Computed values

Calculations on Al at the Σ11 (332)[1-10] symmetric tilt grain boundary in bcc Mo (one solute atom per 0.93 nm²) with DFT-PBEsol (remark: only its sign in r2SCAN was checked against measurements) yield a Rice-Wang change in work of separation per solute atom, solute at its most stable site on either fracture surface (negative if embrittling) of -0.85 eV.
Calculations on an Oᵢ center in cubic nickel (No. 225) (FM state, most stable position, O 6-fold coordinated to Ni, O chemical potential from O₂(g)) with PBEsol on rescaled RPBE geometries (remark: the same calculation in RPBE missed its lab check on heats of solution) yield a solution energy without ZPE correction of 0.47 eV and an energy of solution E_sol corrected for zero-point vibrations using RPBE frequencies of 0.50 eV.
With PBE0-D3(BJ)//ωB97X-D3(BJ), we obtain for the gas-phase dissociative electron attachment e⁻ + GaCl(AsH3) → Ga(AsH3)⁻ + Cl (remark: not checked against measurements) an E_th (thermochemical, 0 K) of 4.14 eV.
Calculations on gaseous CoCl(NH2) (name: amidochlorocobalt) with B2GP-PLYP-D3(BJ)//ωB97X-D3(BJ) (remark: not checked against measurements; an electronic state is unsure; a ground state's spin is unsure) yield an adiabatic IE of 9.27 eV.
With B3LYP-D4/C-PCM, we obtain for the first intermediate in the aqueous cleavage of the Si-H bond of Si(OSiH3)3-H (a cluster model of silicon's native oxide) by NH2O⁻ (3 further explicit waters, etchant at 1 mol/L, associative path; at this point: adduct) an interatomic distance r(Si-H) for the bond to the departing group of 1.490 Å.
Calculations on the reaction [C6H5S]* + Mo(CO)6 → [C6H5S]Mo(CO)5* + CO at a full inhibitor layer of benzenethiol (bound by PhSH + NH2* → C6H5S* + NH3; 3.4 per nm²) on amorphous Si₃N₄ with 4.3×10¹⁴ cm⁻² NH₂ and 4.3×10¹⁴ cm⁻² NH (surface cell area 1.16 nm²) with ωB97M-V//r2SCAN+rVV10 (remark: not checked against measurements; its edge-sharing tetrahedra may be unusually reactive; one patch of a glass that a learned potential made; the separated products may be too high; the slab has a lower form) yield a reaction energy from the separated reactants to the separated products of 1.47 eV.
With DFT-r2SCAN, we obtain for an In atom (bonded to 6 O at 2.10 to 2.45 Å) in amorphous In-Ga mixed oxide with a molar In-to-Ga ratio of 2:1 (defect-free, melt-quenched sample 2) (remark: such values missed their lab check, which had only other elements; a learned potential made the glass) an indium-115 quadrupolar coupling C_Q of -169 MHz and an EFG tensor asymmetry of 0.69.
Calculations on a H_{O} center in wurtzite beryllium monoxide (No. 186) with DFT-HSE06 (remark: this charge state isn't settled) yield a shortest H–Be bond length, q = -3 of 1.36 Å and a displacement of H from the lattice site in charge state -3 of 1.44 Å.
Calculations on zinc-blende SiC (3C, F-43m) containing 4.5×10²⁰ Te atoms/cm³ in place of 0.926% of the C atoms (neutral dopants in a periodic supercell, undoped r2SCAN lattice parameters, without SOC) with LAK on r2SCAN geometries (remark: not checked against measurements) yield a ΔE_C on doping, lowest sublevel of the split edge of -0.403 eV, a spectral weight (split conduction band edge, lowest level) of 30 %, an energy of the second-lowest split conduction-band-edge level in the doped crystal relative to the undoped edge of 0.000 eV and a Bloch spectral weight of the next-to-lowest level of the split CB edge of 66 %.
With rev-vdW-DF2, we obtain for the dissociation of adsorbed CH₃NC(CH₃)NC into adsorbed CH₂NC(CH₃)NC and H on Ru(10-15) (remark: this method missed its lab check) an activation energy (E_a) relative to the adsorbed reactant state of 0.40 eV.
Calculations on Cl atom loss from gaseous LaCl₂Br to form LaClBr with B2GP-PLYP-D3(BJ)//ωB97X-D3(BJ) (remark: not checked against measurements) yield a bond cleavage energy at 0 K of 5.23 eV.
Calculations on MnP-type palladium monosilicide (No. 62) with r2SCAN + SOC + Boltzmann transport (remark: the same calculation in r2SCAN missed its lab check) yield a ρ_a(373 K), phonon-limited of 16.0 uOhm cm, a ρ_ph along the b axis at 373 K of 22.7 uOhm cm, a c-axis phonon-limited resistivity at 373 K of 21.2 uOhm cm and a direction-averaged phonon-limited resistivity at 373 K of 19.5 uOhm cm.
Calculations on the Si surface vacancy on MnP-structured NiSi(010) with mixed Ni–Si termination (ideal, unreconstructed surface) with r2SCAN + transition-state theory with r2SCAN vibrations (remark: this method missed its lab check on pure metals' adatoms; its lowest form is 2 × Si vacancy plus Si on Ni's site plus Ni adatom; a lower form of the defect may exist; this ideal face wouldn't be stable in equilibrium) yield a base-10 logarithm of the defect diffusion coefficient (cm²/s) across [100] at 300 °C of -10.6, a log₁₀ δD (surface mass transport, cm³/s, 100 °C, across [100], stoichiometric) of -33.9, a log₁₀ δD (surface mass transport, cm³/s, 300 °C, across [100], stoichiometric) of -25.2 and a log₁₀ δD (surface mass transport, cm³/s, 400 °C, across [100], stoichiometric) of -22.7.
With DFT-r2SCAN, we obtain for SnO2 (P42/mnm) with P on 4.17% of the Sn sites (1.1×10²¹ cm⁻³) (periodic array of neutral dopants, at the undoped r2SCAN lattice) (remark: not checked against measurements) a (E_F − E_CBM)_SOC − (E_F − E_CBM)_noSOC for the rigid-band pristine host with the same number of electrons of -0.001 eV.
Calculations on an S vacancy near the interface of amorphous SiO2 on monolayer MoS2 (1.5 Å into the monolayer MoS2 from interface 2, at a site bonded to 3 Mo) with HSE06+D3(BJ) (remark: one site in one model; the defect moves or rebonds away from this site; this method missed its lab check) yield an isotropic Mo-95 hyperfine coupling constant of the atom with the largest spin density, charge state +1 of -26.1 MHz.
Calculations on a nearest-neighbor Hᵢ–N_{O} pair in α-quartz silicon(IV) oxide (No. 154) (minimum-energy configuration at every charge state) with DD-r2SCAN (remark: not checked against measurements) yield an algebraically smallest eigenvalue of P_ij, the elastic dipole tensor, in the 0 charge state (positive if the crystal expands) of -0.5 eV, an intermediate eigenvalue of the elastic dipole tensor in charge state 0 (positive for lattice expansion) of 0.3 eV and a highest principal component of the elastic dipole tensor, P_max (charge state 0, positive for expansion of the host) of 3.6 eV.
With DFT (LDA), we obtain for HfO₂:Si (Pca2₁, Si on 6.25% of cation sites) (coherently strained (001) film, -1% biaxial, disorder represented by one Hf₃₀Si₂O₆₄ quasirandom cell, single ferroelectric domain, 1-axis long, 3-axis parallel to the fluorite-referenced polarization) (remark: not checked against measurements) a piezoelectric constant e33 of -1.61 C/m², a piezoelectric constant e31 of -1.92 C/m², a piezoelectric constant e32 of -1.90 C/m², a piezoelectric constant e15 of -0.32 C/m² and a piezoelectric constant e24 of 0.88 C/m².
Calculations on V on C's site in C (Fd-3m) (neutral, 1 unpaired electron, 1e20 defects/cm³) with r2SCAN + T-matrix and Boltzmann transport (remark: this method missed its lab check; leaves out scattering by the defect's spin or reorientation; rough, as its electronic state depends on the k-points) yield a mean defect scattering rate of 4 THz phonons of 4.2 ns⁻¹, a mean defect scattering rate of 6 THz phonons of 790 ns⁻¹, a mean defect scattering rate of 8 THz phonons of 79 ns⁻¹, a mean defect scattering rate of 12 THz phonons of 100 ns⁻¹, a mean defect scattering rate of 16 THz phonons of 200 ns⁻¹ and a mean defect scattering rate of 24 THz phonons of 120 ns⁻¹.
With RPA@PBEsol//r2SCAN+rVV10, we obtain for HCl adsorbed on hydroxylated monoclinic HfO2(-111), with 2.3 terminal OH, 2.3 bridging OH and 2.3 H2O per nm² (coverage 0.76 per nm², intact) (remark: not checked against measurements; at best metastable, as a reacted form is lower in r2SCAN+rVV10) an adsorbate binding energy E_b (more negative = stronger binding) of -0.19 eV.
Calculations on BO adsorbed on Si-terminated Mo3Si(110) with rev-vdW-DF2 yield a nearest surface Mo distance from adsorbate B of 2.14 Å, a nearest surface Si distance from adsorbate B of 2.35 Å, a nearest surface Si distance from adsorbate O of 1.79 Å and a d_B–O of the adsorbed species of 1.35 Å.
With RPBE on rescaled r2SCAN geometries (VASP), we obtain for Al-site Ca at the (111) ISF in cubic aluminium (No. 225) (bulk site taken as the zero of energy) (remark: not checked against measurements) a relative energy of the site with local hexagonal stacking at a distance of 1.2 Å from the middle of the fault of -0.214 eV and a site energy at 3.5 Å from the fault center (cubic stacking) of -0.118 eV.
Calculations on a nearest-neighbor v_{O}–Si_{Ga} pair in monoclinic indium gallium zinc oxide (No. 10) (Ga and Zn ordered in rows, charge +1, C1 but nearly Cs symmetry, local vibrational mode: the highest of 4, mainly a stretch of O-Si) with DFT-r2SCAN (remark: its lab check passed, but had no case like this) yield a ²⁸Si→³⁰Si isotope shift of the harmonic frequency for the defect's Si atom of -12.4 cm-1 and a harmonic wavenumber shift Δν for ¹⁸O-for-¹⁶O substitution at one oxygen atom 1.63 Å from the defect's silicon of -21.8 cm-1.
Calculations on the reaction Ti(CH3CH(CH3)O)3(NH)* → Ti(CH3CH(CH3)O)3* + NH* on N/Ti-terminated TiN(100) with harmonic transition-state theory on optB88-vdW//rev-vdW-DF2 (remark: the same calculation in rev-vdW-DF2 missed its lab check on barriers) yield a log10(k_f/s⁻¹) at 200 °C of -10.9, a log10(k_f/s⁻¹) at 300 °C of -6.6, a log10(k_f/s⁻¹) at 400 °C of -3.7 and a log10 of the reverse reaction rate per site in s⁻¹ at unit coverages and 300 °C of 7.7.
Calculations on the gas-phase dissociative ionization e⁻ + CrO2(OH)2 → CrO(OH)2 + O⁺ + 2 e⁻ with B2GP-PLYP-D3(BJ)//ωB97X-D3(BJ) (remark: not checked against measurements; the double hybrid and the other functionals disagree; spin-contaminated) yield an E_th (thermochemical, 0 K) of 19.67 eV.